Simulation summary

1. Ir(CO)4 + H⁻ channel of DEA to gaseous IrH(CO)4: B2GP-PLYP-D3(BJ)//ωB97X-D3(BJ) (remark: not checked against measurements) thermodynamic threshold (T = 0 K) 2.62 eV
2. H-terminated Si(100)-(2×1), one H per dimer atom, with 0.8 HF per nm² adsorbed, lateral cell area of 1.18 nm²: rev-vdW-DF2//r2SCAN+rVV10 (remark: a rebuilt layer, which a real surface needn't reach; r2SCAN+rVV10 missed its lab check on level shifts) shift of the vacuum level from the unmodified surface, relative to the potential deep in the slab 0.15 eV
3. a single Zn adatom on one layer of pseudomorphic Zn on Cu(100): transition-state theory on PBEsol with r2SCAN+rVV10's prefactor (remark: not checked against measurements; the added element's arrangement is assumed; the prefactor is assumed, and may be tenfold off; only a scale, as the barrier is under 3 kT) rate per path of the adatom exchange mechanism with a surface-layer atom at 400 °C 2.6e+11 s⁻¹
4. AlMeCl2 adsorbed on bare RuAl(110), molecularly adsorbed at 1.00 per nm²: r2SCAN+rVV10 (remark: at best metastable, as a reacted form is lower in r2SCAN+rVV10) minimum Al–Al bond length, adsorbate to surface 2.73 Å, length of the shortest adsorbate-to-surface Al-Ru bond 2.68 Å, length of the shortest adsorbate-to-surface Cl-Ru bond 2.55 Å, largest change in aluminum-chlorine bond length on adsorption 0.132 Å, largest change in aluminum-carbon bond length on adsorption 0.030 Å, largest change in carbon-hydrogen bond length on adsorption 0.004 Å
5. Pt2CuIn [P4/mmm, No. 123], geometry optimized at the r²SCAN level: LAK ρ₀λ product along a (constant mean free path approximation) 17.7 ×10⁻¹⁶ Ω m², (ρ₀λ)_c, constant mean free path 11.2 ×10⁻¹⁶ Ω m², ρλ (constant λ, from direction-averaged σ) 14.8 ×10⁻¹⁶ Ω m²
6. diamond-cubic Ge [Fd-3m], S on Ge's site, charge +1, 1 unpaired electron: HSE06 (remark: from a small supercell, whose images affect the defect strongly) on-site spring constant k_min of sulfur in the most compliant direction 3.7 eV/Å², intermediate principal value of the onsite force-constant tensor Φ_ii of the sulfur atom 3.7 eV/Å², S self-force constant along the stiffest principal axis 5.8 eV/Å²
7. nitrogen-on-oxygen substitutional defect in InGaZnO4 (amorphous), at an O site originally bonded to Ga at 1.93 Å, Zn at 1.95 Å, Ga at 1.97 Å, Fermi level at the conduction band minimum, against ½N2 and ½O2: HSE06 (relaxed in HSE06) (remark: a learned potential made the glass; not checked against measurements, and a related check on crystals missed; one site in one model) E_f (q = 0) 4.41 eV, E_f (q = -1) 4.06 eV
8. thermal ALD of Al3Sc on Al/Sc-terminated Al3Sc(111) from Sc(Me-amd)3, then Al(CH3CH(CH2)CH3)3, doses: 10 Pa for 2 s then 100 Pa for 10 s, with 5 s purges, Me-amd: N,N'-dimethylacetamidinate: a mean-field microkinetic model on r2SCAN+rVV10//rev-vdW-DF2 (worse than guessing on published processes) (remark: this model missed its lab check; the precursor already loosens a ligand as it lands; the model has no sink for the precursor's carbon, so any that stays limits growth; saturation is unsure, as dense layers rebuild the surface; no growth of Al3Sc, with solid ScN favoured; that may be false, as this functional puts deposition too far uphill) net growth per cycle (GPC) of Al at 100 °C 0.00 atoms/nm², net growth per cycle (GPC) of Sc at 100 °C 0.00 atoms/nm²
9. the gas-phase dissociation HNMe2 → NMe2 + H, parent molecule: dimethylamine: r2SCAN-D4//ωB97X-D3(BJ) (remark: not checked against measurements) bond cleavage energy at 0 K 3.69 eV
10. nickel at the coincidence-lattice interface between the (001) faces of Mo and TiN, 1 solute per 0.79 nm², 8:9 surface unit cell match, twist angle 45°, TiN strain -0.7% and -0.7%: RPBE (remark: not checked against measurements; an idealized interface, with no sites tried inside the TiN) segregation energy at the most stable site, relative to a substitutional site in bulk Mo (negative = favorable segregation) -2.42 eV
11. free-standing (001) slab of polar orthorhombic (Pca21) ZrO2 with 3 cation layers, P along [001], double-sided H2O adsorption (2 per face) with 1 H⁺ removed at P+ and re-adsorbed at P−, all per 27 Å² cell: r2SCAN+rVV10 (remark: not checked against measurements; rough, as the bare film leaves this phase) energy change per cell on H2O uptake, relative to the bare film (negative if favourable) -6.250 eV
12. surface reaction Al(C2H5)2* + CuI* ⟶ Al(C2H5)2I* + Cu* on the Al-terminated (001) slab of θ-phase CuAl2: harmonic transition-state theory on rev-vdW-DF2 (remark: this method missed its lab check on barriers; the surface itself rearranges) log10(k_rev/s⁻¹) at 300 °C, per site at unit coverages 6.8
13. the gas-phase reaction Al(CH3CH(CH2)CH3)3 → Al(CH3CH(CH2)CH3)2(CH3) + CH3CHCH2: ωB97M-V//PBE0-D3(BJ) (remark: this method missed its lab check on main-group barriers) activation enthalpy at 298 K (one step) 152.0 kJ/mol
14. [Ge(HO2)(OH)5]²⁻(aq) + H2O2(aq) ⇌ [Ge(HO2)2(OH)4]²⁻(aq) + H2O, ligand, in any protonation state: peroxide: LC-ωPBE-D3(BJ)/SMD//B3LYP-D4 with no outer waters (remark: not checked against measurements, and ωB97M-V/SMD's mean absolute error on binding constants is 8.1 log units) base-10 logarithm of the equilibrium constant at 25 °C 3.1
15. Ru [P6_3/mmc, No. 194], substitutional Os on the Ru site at the maximum of the generalized stacking fault energy (GSFE) curve for 1/3[1-100] slip on the (0001) plane: PBEsol on r2SCAN geometries (remark: not checked against measurements) E_seg at the site nearest the fault plane, negative for binding 0.060 eV, segregation energy at the lowest-energy site near the fault (negative = bound) -0.013 eV
16. F located at the Σ7 (321)[-111] symmetrical tilt grain boundary in body-centred cubic Mo, lowest-energy interstitial site, one solute atom per 0.93 nm²: r2SCAN (remark: this method missed its lab check) solute binding energy relative to a substitutional site in bulk Mo, negative if bound -2.70 eV
17. adsorbed layer of C atoms on Ni(111), simulation cell of 0.85 nm² in the surface plane: rev-vdW-DF2 (remark: the surface itself rearranges; at best metastable in rev-vdW-DF2; may be far too high, as forms that rebuild the surface were set aside) work function of the adsorbate-covered surface at 11.8 per nm² 5.29 eV, mean atoms-in-molecules (Bader) net charge per adsorbate at 11.8 per square nanometre -0.72 e
18. β-Si3N4(0001) with 6.0 NH2 and 6.0 NH per nm², surface N atom (bonded to 2 H and Si, and to Si of the adsorbate; donating an H bond to N; level with the adsorbate-free surface's top heavy atom) beside intact adsorbed SiF2, coverage 0.67 per nm²: PBEsol ΔSCF on r2SCAN+rVV10 geometries (remark: its lab check passed, but had no case like this; at best metastable, as a reacted form is lower) binding energy E_b of the nitrogen 1s level with respect to the vacuum level of the surface without adsorbates (calibrated to one measured line) 402.96 eV, ΔE_B(N 1s) relative to the substrate line 2.41 eV
19. gaseous IrO2(OH), name: hydroxodioxoiridium: ωB97X-D3(BJ) q_Hirshfeld(Ir) 0.57 e, Hirshfeld partial charge of each terminal O ligand at the Ir center -0.23 e, net Hirshfeld charge of the hydroxide ligand -0.10 e
20. dissociation of adsorbed CH2CCHCCH into adsorbed CHCCHCCH and H on the Al/Co-terminated CoAl(110) surface: harmonic transition-state theory on RPBE//rev-vdW-DF2 200 °C forward rate constant, log10(k/s⁻¹) 8.0, 300 °C forward rate constant, log10(k/s⁻¹) 8.9, 400 °C forward rate constant, log10(k/s⁻¹) 9.5, log10(k_rev/s⁻¹) at 300 °C, per site at unit coverages 5.4, base-10 logarithm of the reactive sticking coefficient at 300 °C 0.0
21. hafnon (HfSiO4), V(O)-V(O) pair, charge -3, spin 1/2, about C1 symmetry, nucleus: O with 1 Si at 1.62 Å and 2 Hf at 2.17 to 2.36 Å, 3.7 Å from the atom with the most spin: HSE06 (remark: the sign means little, as η is near 1) ¹⁷O quadrupolar coupling constant C_Q 2.76 MHz, asymmetry of the EFG tensor 0.95
22. O-covered TiN(111) (1 ML O in the sites the next N layer would occupy), 1/3 of the O carrying H, trimethylaluminium adsorbed, lateral cell area: 0.93 nm²: RPBE//r2SCAN+rVV10 (remark: not checked against measurements) molecular ΔE_ads (negative for binding) -0.37 eV
23. amorphous In-Ga-Zn-O (In:Ga:Zn = 2:1:2), In atom (bonded to 5 O; 3.73 Å from the defect) at an O vacancy holding one H (charge -1; as H on metal; the missing O was bonded to 3 In and 1 Ga; nearest metals Ga at 1.6 Å, In at 2.2 Å, In at 2.4 Å, In at 2.5 Å and Ga at 3.4 Å): LAK on r2SCAN geometries (remark: such values missed their lab check, which had only other elements; a learned potential made the glass; it may ionize in a larger cell; metals trap two of the electrons, and in HSE06 such forms are almost never as stable as charge +1; includes a lasting rearrangement of the glass) ¹¹⁵In quadrupolar coupling constant C_Q 194 MHz
24. gas-phase ion-pair formation e⁻ + IrCp2 → IrCp⁺ + Cp⁻ + e⁻: B2GP-PLYP-D3(BJ)//ωB97X-D3(BJ) (remark: not checked against measurements) thermodynamic threshold (T = 0 K) 9.40 eV